DFT results

Crystal & Case & Method & Remark & Mean Born effective charge of Nd along a [e] \\
\hline
anatase TiO$_2$ supercell of 16 formula units with 2 Ti replaced by Nd and 1 O vacancy & lowest arrangement found, stress-free, space group P1, the ideal anatase cell's axes a ≤ b & PBEsol on r2SCAN+rVV10 geometries & not checked against measurements; the anatase cell is partly reconstructed; functionals give different space groups & 4.52 \\